1. Ge3Se4 (C2/m), (110) surface, 7.1 Å film: HSE06 theoretical band gap E_g 0.0 eV
2. (10-10)-oriented In3Se surface (R-3m, no. 166), 5.7 Å thick film: HISS theoretical band gap E_g 0.0 eV